Relaxed structures from a DFT study of an O vacancy near the interface of amorphous La2O3 on amorphous SiO2

They can include metastable forms and reference structures, such as a clean host or a free molecule. Learned potentials proposed many of the starting structures, and made any amorphous part.

A periodic cell (La72O247Si70, charge +2), relaxed in HSE06:
389
Lattice="11 11 0 -11 11 0 0 0 26.0342" pbc="T T T"
O 4.626 16.728 0.019
La -6.137 10.426 0.097
La 4.983 10.479 0.087
Si 1.366 14.844 0.067
O 4.667 5.827 0.208
O -5.328 8.1 0.292
O 5.796 8.164 0.294
O 0.968 19.12 0.34
O 0.981 8.225 0.352
La -9.652 11.934 0.407
La 1.334 11.834 0.455
O -3.598 10.784 0.624
O 7.461 10.865 0.62
O 2.727 3.381 0.73
La -2.261 13.956 0.73
La -2.258 3.068 0.832
O -1.022 11.377 0.84
O 0.159 3.363 0.898
La -0.652 6.505 0.934
O 10.005 11.467 0.87
O 0.113 14.231 0.889
O 2.73 14.341 0.858
La -0.705 17.396 0.867
O -8.047 10.502 1.084
O 3.084 10.534 1.093
La 2.788 17.872 1.332
La 2.827 7.155 1.442
O 6.152 14.268 1.535
O -5.044 14.224 1.566
O -2.282 15.881 2.143
O -2.195 5.002 2.274
O -5.688 10.581 2.446
La -3.794 8.981 2.498
La 7.351 9.001 2.474
O 5.46 10.622 2.454
O -1.516 19.052 2.496
O 0.954 6.195 2.601
O -1.502 8.315 2.565
O 0.877 17.005 2.571
La -4.566 5.329 2.731
O -2.449 12.966 2.808
La -4.626 16.287 2.757
O -9.606 12.182 2.95
O 8.656 13.144 2.95
O 4.095 16.64 2.929
O 1.268 11.863 2.958
La 2.274 3.993 3.108
O 3.964 5.647 3.141
O 2.893 8.42 3.343
La -0.923 10.946 3.286
La 10.164 11.245 3.346
La -4.6 12.525 3.302
O 2.732 19.167 3.309
La -8.043 10.441 3.434
La 3.214 10.717 3.436
La 6.399 12.572 3.436
La 2.715 14.773 3.351
O -4.664 7.463 4
O 6.389 7.505 3.988
O 4.109 13.174 4.079
La -1.363 14.901 4.14
La 0.219 18.541 4.113
La -0.013 7.492 4.338
La -1.611 3.966 4.44
O -3.102 10.218 4.364
O 8.089 10.261 4.372
O -4.118 15.003 4.483
O 6.865 15.008 4.499
O 0.621 20.836 4.572
O -7.58 13.848 4.759
O 0.797 4.107 4.938
La -6.981 7.081 4.93
La 4.056 7.258 4.947
O 0.963 14.629 4.87
O 0.181 9.701 5.026
O -0.95 12.626 4.989
O -0.748 1.713 5.144
La 1.525 1.793 5.644
O -1.66 6.185 5.594
O -4.805 12.394 5.591
O 3.563 15.879 5.603
O -1.024 16.75 5.589
O 6.328 12.349 5.812
La 1.117 12.495 5.819
O -7.928 10.782 5.884
O 2.959 10.765 5.972
O 1.791 18.357 6.045
O 1.703 7.362 6.095
La -3.554 8.418 6.075
La 7.407 8.541 6.056
La -5.741 14.481 6.133
La 5.333 14.493 6.17
La -2.672 11.968 6.325
O 3.994 5.515 6.51
La 8.571 11.933 6.546
La 1.412 16.122 6.745
O -5.737 8.143 6.817
O 5.28 8.263 6.795
La 1.665 5.182 6.938
La 1.367 20.514 6.887
La 1.431 9.431 7.094
La 4.898 10.8 7.385
O -2.265 3.149 7.473
O 10.365 10.595 7.533
O -3.631 10.328 7.573
La -6.143 10.54 7.598
O -2.282 13.964 7.58
O 7.274 10.3 7.69
O 1.479 13.789 7.714
La -2.209 16.46 7.723
O 1.495 2.796 7.764
O -0.264 11.142 7.753
La -2.229 5.706 7.875
O -2.525 18.711 7.896
O -4.724 4.949 8.062
O -2.32 7.944 8.054
O -4.67 15.808 8.084
O 4.972 13.076 8.244
O -5.992 12.974 8.257
O -0.006 5.361 8.611
La 4.876 6.482 8.582
O -8.24 10.059 8.617
O -0.104 16.199 8.576
O 3.225 9.716 8.695
O 2.889 16.398 8.819
La -6.182 6.782 9.028
O 2.942 5.319 9.076
La -0.458 2.989 9.218
La 9.202 9.536 9.16
La -1.7 9.905 9.166
La -0.428 13.752 9.184
La 7.027 13.962 9.186
La -3.966 13.807 9.256
La -7.832 13.816 9.44
La 3.126 13.981 9.365
O -5.874 9.129 9.786
O 8.922 12.392 9.921
O -2.379 4.484 10.125
O -2.106 12.308 10.081
O -2.445 15.426 10.12
La 1.128 17.073 10.423
O 0.247 8.837 10.511
O -0.098 19.358 10.503
La 1.256 6.049 10.555
O 1.109 14.7 10.724
O 1.145 3.654 10.765
La -8.041 9.836 10.834
O 2.457 12.228 10.838
La 2.467 9.834 10.869
O 6.128 6.748 11.046
O -8.326 12.208 11.003
O -4.88 6.545 11.075
O 3.177 18.263 11.089
O 3.123 7.435 11.268
O -2.519 9.818 11.429
O 8.382 9.807 11.416
O 6.521 13.427 11.484
O -6.859 14.797 11.547
O 4.126 14.777 11.502
O -4.49 13.39 11.569
La -4.619 8.823 11.651
La 6.398 8.784 11.902
La -3.017 5.325 12.117
La 8.559 12.164 12.112
La -2.941 16.323 12.059
O 4.779 10.48 12.294
La -2.486 12.148 12.276
O -6.07 10.564 12.404
Si 5.368 14.148 12.355
Si -5.614 14.186 12.408
La 1.956 13.606 12.55
La 2.003 2.598 12.632
O -0.344 6.3 12.626
La 4.237 6.126 12.732
La -0.778 8.774 12.673
O -0.382 17.231 12.669
La -0.733 19.719 12.651
La 4.219 17.085 12.753
O 0.002 1.482 12.948
O -9.452 9.665 12.983
O 0.005 12.466 13.035
O 1.928 5.103 13.146
O 1.431 9.691 13.123
O 5.967 15.418 13.145
O -4.974 15.489 13.11
O -2.198 3.358 13.219
O -2.166 14.385 13.245
O 1.925 16.058 13.188
O -2.841 7.568 13.335
O 4.626 13.016 13.302
O -6.361 13.106 13.415
O -2.853 18.629 13.372
Si 4.709 11.407 13.602
Si -6.236 11.489 13.693
Si 0.556 5.649 13.813
O -5.333 7.677 13.837
Si 0.556 16.613 13.842
O 9.489 10.71 13.921
O 5.699 7.688 13.955
O -1.481 10.683 14.026
Si -0.413 0.791 14.368
Si -8.956 10.179 14.418
O -7.678 11.195 14.383
O 3.307 11.171 14.382
Si 2.012 10.194 14.524
O 6.052 11.182 14.521
Si -0.397 11.789 14.463
O -0.256 4.484 14.609
Si -3.897 7.724 14.571
O -4.911 11.34 14.645
Si -1.558 3.487 14.685
Si 7.153 7.724 14.668
Si -1.552 14.492 14.727
O -0.242 15.471 14.691
O 0.935 6.826 14.915
O 0.941 17.829 14.906
O -10.135 11.084 15.112
O -1.043 2.042 15.24
O -8.492 8.888 15.295
O 0.879 11.127 15.251
O -1.085 13.035 15.294
O 3.512 6.349 15.398
O 2.502 8.892 15.365
O -3.674 9.132 15.356
O 3.519 17.349 15.4
O 7.381 9.127 15.455
O -2.71 4.102 15.67
O -3.597 6.573 15.677
Si 2.218 7.356 15.741
O -2.721 15.081 15.699
O -3.518 17.568 15.742
Si 2.228 18.366 15.723
Si -4.297 10.505 15.905
Si 6.685 10.512 15.876
O -5.344 15.785 16.172
O 5.646 15.757 16.179
Si -3.756 5.129 16.362
Si -3.744 16.117 16.395
Si 4.24 5.431 16.588
O 7.76 11.475 16.611
Si 4.234 16.417 16.588
O -3.176 11.365 16.699
O -5.529 10.217 16.909
O 5.469 10.242 16.903
O 3.134 4.31 16.96
O 3.114 15.308 16.955
O 2.096 18.363 17.336
O 2.083 7.325 17.353
O 0.979 2.912 17.713
O 0.982 13.885 17.742
O 4.483 6.438 17.828
O 4.476 17.42 17.832
O -1.117 1.358 18.048
O -3.392 5.157 17.954
Si -2.691 12.126 18.037
Si 8.274 12.164 17.981
O -3.399 16.128 17.986
O -1.085 12.322 18.119
Si 2.393 3.535 18.174
O -3.415 13.564 18.194
O 7.558 13.598 18.204
Si 2.392 14.534 18.18
Si 3.333 7.444 18.395
Si 5.19 9.884 18.448
Si 3.335 18.437 18.396
O -7.074 8.91 18.54
O 3.904 8.928 18.511
Si -5.797 9.873 18.456
O -7.594 13.359 18.605
O 3.426 13.38 18.619
Si -0.248 2.553 18.715
Si -0.229 13.537 18.765
O -1.232 3.833 18.892
Si -2.851 3.947 18.89
O -1.227 14.809 18.927
Si -2.846 14.911 18.903
O 6.502 9.15 19.096
O -4.462 9.153 19.072
O -6.152 11.23 19.264
O 4.853 11.241 19.259
O 7.882 11.305 19.277
O 1.998 4.528 19.4
O -3.106 11.326 19.365
O 1.986 15.529 19.4
O 2.872 6.949 19.834
Si -7.227 12.308 19.772
Si 3.787 12.322 19.781
O 2.858 17.938 19.828
Si -3.375 9.899 20.024
Si 7.609 9.916 20.01
O 0.36 2.149 20.168
O 0.389 13.165 20.224
O -1.932 9.19 20.266
O 9.043 9.2 20.268
O -8.559 11.54 20.267
O 2.458 11.545 20.268
O -3.34 4.077 20.425
O -3.362 15.033 20.428
Si 2.54 5.54 20.534
Si 2.522 16.537 20.54
O -6.596 13.188 20.982
O 4.419 13.189 20.997
O 3.896 4.853 21.075
Si -9.901 12.008 21.055
Si 1.132 12.004 21.085
O 3.864 15.842 21.102
O 0.369 8.212 21.239
O 0.079 10.797 21.167
O 0.351 19.208 21.212
O 0.051 21.798 21.165
Si -0.711 9.409 21.335
Si -0.729 20.403 21.329
O -4.159 10.124 21.411
O 6.862 10.2 21.412
O 1.529 5.934 21.747
O 1.507 16.939 21.745
Si -6.586 14.547 21.846
Si 4.418 14.548 21.867
Si -3.523 3.821 22.004
Si -3.534 14.827 22.011
Si 1.384 7.482 22.272
O 2.917 8.071 22.284
Si 1.359 18.489 22.259
O 2.884 19.094 22.256
O -5.112 14.844 22.394
O 5.9 14.873 22.377
O 1.673 12.528 22.522
O -9.387 12.571 22.487
O -2.958 13.396 22.543
O 8.023 13.364 22.497
O -1.419 9.438 22.778
O -2.87 16.055 22.81
O -1.403 20.391 22.787
O -2.818 4.985 22.856
Si -4.675 10.076 22.903
Si 6.357 10.084 22.908
O -6.224 9.678 23.125
O 4.813 9.658 23.127
O 3.524 14.331 23.205
O -7.507 14.359 23.169
Si -7.12 8.366 23.475
Si 3.911 8.357 23.504
O -4.597 11.537 23.59
O -3.805 9.009 23.744
O 7.218 8.992 23.724
O 6.449 11.521 23.651
Si -8.568 13.226 23.723
O 0.874 7.768 23.777
Si 2.495 13.169 23.767
O 0.852 18.776 23.763
O -6.106 7.175 23.854
O 4.9 7.159 23.931
Si -2.22 8.705 23.941
Si -3.442 12.649 23.908
Si 7.602 12.664 23.909
O -1.948 7.135 23.986
Si -2.203 19.709 23.98
O -1.963 18.132 24.125
Si -2.647 5.699 24.292
Si -2.676 16.675 24.288
O 1.32 3.038 24.614
O -2.21 11.862 24.631
O 8.864 11.908 24.609
O 0.987 10.341 24.75
O 1.384 13.925 24.698
O -7.947 8.686 24.847
O -10.05 10.322 24.813
O 3.423 12.332 24.791
O -7.684 12.362 24.759
O 3.075 8.699 24.864
O 7.021 13.721 24.948
O -4.074 6.028 25.016
Si 1.373 8.832 24.954
O -4.037 13.686 24.962
O -4.104 16.956 25.043
Si 1.348 19.81 24.979
Si -5.451 6.832 25.321
O -1.781 15.835 25.281
O -1.762 4.948 25.369
Si 5.584 6.858 25.397
O -1.818 9.295 25.389
O 9.201 9.357 25.4
La 4.886 14.449 25.712
La -6.141 14.543 25.673
O 1.393 5.529 25.922
Si -2.17 10.805 25.915
Si 8.886 10.881 25.91
O 1.363 16.414 25.904
Si 1.358 3.951 26.015

A periodic cell (La72O247Si70, charge +1, net moment 1 μB), relaxed in HSE06:
389
Lattice="11 11 0 -11 11 0 0 0 26.0342" pbc="T T T"
Si 1.356 14.915 0.041
Si 1.331 3.843 0.091
La -6.079 10.444 0.087
La 4.855 10.442 0.07
O -5.282 8.119 0.247
O 0.962 8.134 0.318
O 5.647 8.1 0.282
O 0.959 19.215 0.322
La 1.316 11.896 0.437
La -9.68 11.837 0.491
O -3.588 10.846 0.611
O 7.387 10.778 0.579
La -2.337 2.967 0.779
O 9.95 11.399 0.84
La -2.268 14.033 0.779
O 0.108 14.274 0.843
O 2.715 14.382 0.823
O 0.081 3.228 0.914
O 2.702 3.325 0.868
La -0.703 6.421 0.885
O -1.026 11.424 0.854
La -0.673 17.488 0.901
O -7.963 10.479 1.112
O 2.963 10.46 1.072
La 2.782 6.935 1.354
La 2.798 18.077 1.392
O -4.894 14.287 1.558
O 6.05 14.293 1.573
O -2.25 4.94 2.171
O -2.185 15.98 2.217
O 5.324 10.607 2.44
O -1.492 8.165 2.532
La -3.703 8.975 2.462
La 7.201 9.021 2.483
O -5.59 10.57 2.451
O 0.88 6.061 2.578
O 0.912 17.183 2.573
O -1.534 19.314 2.566
La -4.536 5.311 2.847
La -4.512 16.339 2.775
O 4.117 5.683 2.925
O 1.304 11.998 2.91
O 8.52 13.011 2.858
O -2.352 13.086 2.875
O 4.095 16.759 2.939
O -9.712 11.871 2.992
La 2.782 3.794 3.331
O 2.715 8.215 3.345
La 10.015 11.041 3.291
La -0.905 11.108 3.315
La 2.697 14.907 3.281
O -8.265 8.343 3.39
La 3.019 10.523 3.425
La -4.589 12.528 3.405
La 6.256 12.559 3.435
La -7.81 10.623 3.472
O -4.625 7.503 4.016
O 6.363 7.506 4.023
La -1.307 3.901 4.133
O -6.866 13.203 4.131
La 0.224 7.566 4.162
O 4.025 13.363 4.17
La 0.118 18.581 4.222
O -3.017 10.24 4.315
La -1.438 14.904 4.269
O 7.856 10.283 4.369
O -4.037 4.058 4.614
O -4.019 15.135 4.554
O 0.526 9.847 4.748
O 1.033 3.641 4.826
O 0.976 14.743 4.845
La 4.011 7.099 4.93
O -0.903 1.682 5.021
La -7.036 7.17 4.957
O 0.158 20.809 4.982
O -0.823 12.644 5.105
O 3.584 4.911 5.634
O -0.931 5.715 5.6
O -1.034 16.838 5.648
La 1.227 1.496 5.729
O -4.518 12.486 5.705
La 1.353 12.636 5.687
O 3.539 15.985 5.651
O 6.186 12.363 5.803
O 3.071 10.786 5.886
La -3.688 8.552 6.043
O -8.064 10.698 5.987
O 1.801 7.347 6.08
La 7.343 8.552 6.075
La -5.643 14.442 6.144
O 1.742 18.386 6.074
La 5.282 14.518 6.182
La 8.395 11.993 6.386
La -2.465 11.963 6.563
La 1.397 5.107 6.706
O -5.83 8.21 6.849
O 5.21 8.169 6.836
La 1.404 16.177 6.765
La 1.393 9.488 6.973
La 1.269 20.446 7.06
La 4.846 10.756 7.492
O -2.344 2.993 7.608
O -3.702 10.277 7.617
O 7.328 10.345 7.63
O -0.526 10.715 7.636
O -2.272 14.13 7.57
O 1.534 2.76 7.67
La -2.269 5.479 7.69
La -6.192 10.515 7.748
O 1.426 13.797 7.726
O -2.412 7.748 7.767
O 10.536 11.244 7.798
La -2.225 16.636 7.752
O -2.282 18.927 7.839
O -4.782 4.921 8.051
O -4.734 15.977 8.051
O -6.002 13.05 8.263
O 4.941 13.071 8.289
O -0.146 5.096 8.525
O 2.808 10.245 8.616
O -0.115 16.306 8.621
O -8.232 9.85 8.678
La 4.87 6.767 8.927
O 2.88 16.459 8.854
O 2.862 5.501 8.975
La -6.162 6.818 9.047
La -0.443 2.607 9.069
La -1.811 9.553 9.112
La 9.217 9.834 9.167
La -3.998 13.956 9.234
La -0.473 13.968 9.249
La 6.979 13.953 9.287
La -7.857 13.972 9.356
La 3.124 14.047 9.375
O -5.824 9.158 9.803
O 5.02 9.006 9.909
O -2.124 12.419 9.962
O -2.52 4.575 10.102
O 8.828 12.334 10.085
O -2.446 15.531 10.145
La 0.908 5.946 10.358
O -0.168 8.23 10.432
La 1.168 17.174 10.45
O 0.071 19.556 10.499
O 1.057 3.587 10.677
La 3.016 10.11 10.813
O 1.14 14.757 10.756
La -8.17 9.814 10.898
O -8.377 12.222 10.852
O 2.693 12.359 10.962
O -4.906 6.615 11.121
O 3.178 18.319 11.13
O 5.995 6.494 11.154
O -2.534 9.821 11.394
O 8.424 9.786 11.399
O -4.498 13.335 11.534
O -6.843 14.759 11.528
O 6.496 13.477 11.593
O 4.139 14.873 11.554
La 6.331 8.783 11.71
La -4.648 8.87 11.707
La -3 5.344 12.107
La -2.44 12.128 12.139
La -2.98 16.318 12.133
La 8.448 12.138 12.253
O 5.005 10.666 12.366
Si -5.631 14.086 12.39
Si 5.356 14.238 12.437
La 1.937 2.548 12.52
O -6.231 10.48 12.466
O -0.353 6.191 12.646
La -0.743 8.688 12.597
La 1.984 13.709 12.615
La -0.763 19.759 12.626
O -0.348 17.286 12.663
La 4.306 5.941 12.842
La 4.246 17.155 12.796
O 1.575 9.69 12.918
O 0.035 12.492 12.938
O -0.015 1.423 13.013
O -9.488 9.691 13.067
O -2.18 3.362 13.229
O 1.965 5.032 13.154
O -2.175 14.358 13.224
O -5.003 15.352 13.183
O 5.977 15.504 13.212
O 1.953 16.129 13.209
O -2.845 18.57 13.342
O -2.811 7.593 13.355
O -6.42 13.03 13.375
O 4.602 13.144 13.426
Si -6.314 11.434 13.738
Si 4.789 11.534 13.689
Si 0.587 5.573 13.813
Si 0.563 16.65 13.844
O 5.671 7.594 13.897
O -5.303 7.719 13.904
O -1.454 10.682 13.906
O 9.453 10.674 13.994
Si -0.369 11.776 14.347
Si -0.445 0.757 14.435
Si 2.071 10.159 14.368
O 3.371 11.143 14.365
Si -9 10.179 14.512
O -7.729 11.202 14.5
O -0.204 4.412 14.642
Si -3.85 7.75 14.601
Si 7.124 7.706 14.597
O -4.962 11.291 14.645
O 6.112 11.379 14.643
O -0.226 15.454 14.625
Si -1.548 3.476 14.699
Si -1.532 14.465 14.691
O 0.959 6.769 14.9
O 0.92 17.811 14.971
O 0.914 11.072 15.087
O 2.51 8.845 15.23
O -10.191 11.052 15.22
O -1.024 13.011 15.232
O -1.104 2.015 15.278
O 3.536 6.309 15.398
O -8.515 8.876 15.358
O 7.298 9.132 15.358
O -3.614 9.156 15.389
O 3.517 17.356 15.438
O -2.692 4.125 15.668
O -3.558 6.602 15.713
Si 2.242 7.335 15.697
O -2.679 15.082 15.683
O -3.532 17.569 15.704
Si 2.213 18.351 15.772
Si -4.294 10.51 15.91
Si 6.704 10.521 15.899
O -5.318 15.763 16.178
O 5.67 15.784 16.201
Si -3.728 5.149 16.371
Si -3.715 16.119 16.374
Si 4.263 5.401 16.596
Si 4.253 16.428 16.613
O -3.191 11.433 16.654
O 7.83 11.361 16.703
O -5.496 10.202 16.943
O 5.458 10.247 16.891
O 3.158 4.281 16.966
O 3.143 15.306 16.98
O 2.117 7.358 17.311
O 2.091 18.337 17.385
O 1.014 2.853 17.732
O 0.981 13.905 17.736
O 4.497 6.419 17.828
O 4.491 17.428 17.861
O -3.353 5.157 17.961
Si 8.315 12.14 18.031
Si -2.7 12.153 18.01
O -3.365 16.148 17.966
O -1.076 1.313 18.12
O -1.093 12.346 18.094
Si 2.415 3.511 18.181
O -3.418 13.591 18.199
O 7.612 13.591 18.164
Si 2.393 14.538 18.191
Si 3.347 7.432 18.38
Si 5.2 9.883 18.436
Si 3.343 18.435 18.425
O 3.932 8.907 18.522
Si -5.791 9.865 18.485
O -7.081 8.915 18.553
O -7.556 13.36 18.638
O 3.403 13.365 18.634
Si -0.208 2.528 18.752
Si -0.23 13.547 18.757
O -1.188 3.816 18.889
Si -2.807 3.934 18.873
O -1.222 14.82 18.94
Si -2.841 14.934 18.905
O 6.543 9.172 19.039
O -4.477 9.135 19.131
O -6.137 11.225 19.29
O 4.843 11.228 19.258
O -3.118 11.319 19.311
O 1.99 4.518 19.384
O 7.875 11.36 19.364
O 1.979 15.536 19.405
O 2.864 6.926 19.808
Si -7.208 12.302 19.804
Si 3.775 12.302 19.788
O 2.88 17.935 19.859
Si -3.377 9.922 20.031
Si 7.618 9.92 20.003
O 0.398 2.163 20.218
O 9.062 9.214 20.227
O 0.387 13.151 20.208
O -1.938 9.214 20.269
O -8.544 11.532 20.284
O 2.448 11.526 20.285
O -3.304 4.051 20.405
O -3.367 15.064 20.427
Si 2.519 5.528 20.526
Si 2.523 16.531 20.554
O -6.59 13.173 21.024
O 4.42 13.168 20.997
O 3.85 4.826 21.103
Si -9.873 12.001 21.093
Si 1.121 12.004 21.094
O 3.858 15.819 21.103
O 0.352 8.215 21.204
O 0.061 10.806 21.212
O 0.333 19.203 21.206
O 0.071 21.796 21.168
Si -0.724 9.409 21.346
Si -0.731 20.413 21.313
O 6.836 10.119 21.392
O -4.122 10.213 21.427
O 1.497 5.937 21.722
O 1.508 16.942 21.757
Si -6.604 14.537 21.886
Si 4.432 14.53 21.86
Si -3.504 3.833 21.985
Si -3.548 14.824 22.008
Si 1.358 7.485 22.244
O 2.882 8.09 22.23
O 2.868 19.121 22.238
O 5.917 14.87 22.336
Si 1.352 18.499 22.251
O -5.123 14.869 22.388
O -9.345 12.531 22.532
O 1.662 12.56 22.518
O -2.991 13.373 22.507
O 8.05 13.396 22.519
O -1.449 20.427 22.748
O -2.836 5.04 22.809
O -1.424 9.377 22.789
O -2.854 16.007 22.838
Si -4.672 10.106 22.905
Si 6.316 10.092 22.885
O -6.226 9.705 23.073
O 4.764 9.695 23.091
O -7.502 14.326 23.219
O 3.562 14.315 23.209
Si -7.12 8.397 23.446
Si 3.878 8.378 23.448
O -4.595 11.544 23.642
O 6.399 11.557 23.556
O 0.85 7.765 23.747
O -3.819 9.016 23.731
O 7.179 9.033 23.742
O -6.101 7.211 23.816
O 4.903 7.197 23.824
Si -8.534 13.167 23.789
Si 2.483 13.199 23.766
O 0.842 18.797 23.752
Si -3.433 12.67 23.91
Si 7.556 12.662 23.89
Si -2.239 19.714 23.933
Si -2.243 8.703 23.976
O -1.987 18.141 23.993
O -2.009 7.13 24.115
Si -2.707 5.668 24.293
Si -2.685 16.702 24.286
O -2.182 11.898 24.613
O 8.787 11.873 24.608
O 1.355 2.929 24.713
O 1.389 14.02 24.654
O -7.944 8.713 24.82
O 3.047 8.694 24.815
O 0.94 10.322 24.779
O -10.027 10.364 24.758
O -7.61 12.326 24.812
O 3.358 12.327 24.805
O -4.011 13.73 24.947
O 6.951 13.696 24.94
Si 1.352 19.849 24.94
O -4.166 5.936 24.988
Si 1.343 8.813 24.953
O -4.111 17.014 25.02
O -1.826 4.86 25.324
Si -5.486 6.845 25.299
Si 5.515 6.837 25.308
O -1.789 15.934 25.338
O -1.836 9.339 25.399
O 9.193 9.313 25.365
La -6.14 14.472 25.738
La 4.857 14.537 25.727
O 1.338 5.414 25.936
Si 8.823 10.819 25.892
Si -2.159 10.859 25.908
O 1.347 16.492 25.936
O 4.551 5.748 26.005
O 4.52 16.811 26.03
